First-principles data

WC gives Li(i)× in BeCdSe2 (space group I-42d) (relative to the pure elements, supercell of 32 atoms) (remark: doubtful: it includes the strain energy of another functional's geometry) a defect formation enthalpy ΔH_f of 0.63 eV.

GGA-PBEsol predicts that Ni3Cu2Ga (space group C2/m) has a unit cell dimension a of 6.797 Å, a length of lattice vector b of 4.018 Å, a c of 4.876 Å, a density ρ of 9.305 g/cc, an average nearest-neighbor distance of 2.416 Å and a Ga–neighbour distance averaged over the 8 closest atoms of 2.427 Å.

PET-OMat-S (machine-learned potential) predicts that v(Zn)× (next to 2 S and 2 Se) in MgZn2S2Se (space group Cm) (relative to the pure elements, supercell of 36 atoms) has a defect formation enthalpy ΔH_f of 3.73 eV.

HSE gives Ga substituting for Al in Al2AsSb (space group I-42d) (5% Ga) a calculated maximum bandgap in the neighbourhood of the Fermi energy of 1.843 eV and a calculated energy gap between occupied and unoccupied states of 1.843 eV.

r²SCAN+D3(BJ) predicts that a sheet of WMoS3Se (space group Pmn21) (3 layers thick) has a harmonic mean of the directional hole effective masses of 0.971 m_e.

HSE gives a (100) film of Co2Pd2Ni5 (thickness: approx. 10 Å, indexing: ordered cell, substitution: Mn for outermost Co) an electronic density of states near the Fermi level (within about 0.2 eV) of 0.223 states/eV per atom, a DOS spin polarization near E_F of -5.20 % and a highest spin magnetic moment among all atomic sites of 4.357 Bohr magnetons.

HSE predicts that Ge5Si (space group P31m) has a calculated maximum bandgap in the neighbourhood of the Fermi energy of 0.579 eV and a calculated energy gap between occupied and unoccupied states of 0.579 eV.

r²SCAN gives BaMn2Ge2 (100) (space group I4/mmm) (8.1 Å slab) an electronic density of states near the Fermi level (within about 0.2 eV) of 0.411 states/eV per atom, a DOS spin polarization near E_F of 43.39 % and a highest spin magnetic moment among all atomic sites of 3.281 Bohr magnetons.

BEEF-vdW gives K2PuCl6 (110) (space group C2/m) (5.9 Å slab) (remark: doubtful: it includes the strain energy of another functional's geometry) a γ_surf of 0.11 J m-2.

GGA-PBEsol gives Li(Al) (site 2 of 3) in aluminium tetraoxycarbide (space group Cmc21) (substituted fraction x = 1/24) a calculated maximum bandgap in the neighbourhood of the Fermi energy of 3.413 eV and a calculated energy gap between occupied and unoccupied states of 0.216 eV.

r²SCAN+rVV10 predicts that the (11-20) surface of CrIr (space group P-6m2) (12.0 Å film) (remark: doubtful: the cells may be in different spin or electronic states, so their differences needn't come from the stated change) has an electronic density of states near the Fermi level (within about 0.2 eV) of 0.968 states/eV per atom.

rev-vdW-DF2 predicts that Y5ZrSb6 (010) (space group C2/m) (19.3 Å slab) has an electronic density of states near the Fermi level (within about 0.2 eV) of 0.304 states/eV per atom.

BLYP gives FePd2Au (space group P4/mmm) a net spin moment of 0.90 μ_B/atom.

r²SCAN gives a (100) film of SrMgAg5 (approximately 7 Å thick, with Au on the outermost Ag sites) a work function of 4.14 eV.

MACE-MPA-0 (machine-learned potential) gives FePtNi2 (space group Pm) a bulk elastic modulus of 204 GPa.

SevenNet-l3i5 (machine-learned potential) gives Zr2Ni2Li (space group P4/mbm) a mean atomic volume of 16.7 Å^3/atom.

r²SCAN+D3(BJ) gives a sheet of TiSnS3Se (space group Pm) (number of layers: 1) (remark: doubtful) an electron affinity χ of 5.56 eV.

When Ti (P63/mmc) is measured, the mean surface energy is 1.7 J/m². MEAM (force field) gives alpha-titanium (10-11) (space group P63/mmc) (11.0 Å slab) a γ_surf of 2.36 J m-2.

HSE predicts that FeAuZn (100) (space group P4/nmm) (11.8 Å slab) has a work function of 4.12 eV.

AM05 predicts that a (100) film of YPdBC (about 9 Å thick (on the ordered crystal's own axes), with Rh for the outermost Pd) has an electronic density of states near the Fermi level (within about 0.2 eV) of 0.308 states/eV per atom.

DFT-LDA predicts that the (110) surface of TaCoNiAl (space group F-43m) (6.3 Å film) has a work function of 4.67 eV.

r²SCAN+rVV10 gives Au5Ag4Al (space group P4/mmm) an electronic density of states near the Fermi level (within about 0.2 eV) of 0.256 states/eV per atom.

HSE predicts that a neutral O vacancy in Ra2LaOsO6 (space group Fm-3m) (30-atom cell) (remark: not the ground state) has a calculated maximum bandgap in the neighbourhood of the Fermi energy of 1.010 eV, a calculated energy gap between occupied and unoccupied states of 0.000 eV, a total magnetic moment per cell of 9 Bohr magnetons and a highest spin magnetic moment among all atomic sites of 1.828 Bohr magnetons.

HSE predicts that a (10-10) film of TaCrAlC (≈8-Å-thick layer, indices in the ordered crystal's lattice basis) has an electronic density of states near the Fermi level (within about 0.2 eV) of 0.298 states/eV per atom, a DOS spin polarization near E_F of 10.34 % and a highest spin magnetic moment among all atomic sites of 2.817 Bohr magnetons.